Calculated properties

Formula & Case & Theory & Bond length d(Mn–N$_{ammonia}$) [Å] & Length of the shortest Mn–OH₂ bond [Å] & max. manganese–water bond length r(Mn–O$_{w}$) [Å] \\
\hline
aqueous [Mn(NH3)2(H2O)4]²⁺ & octahedral, sextet & B3LYP-D4/C-PCM with no outer waters & 2.229 & 2.254 & 2.264 \\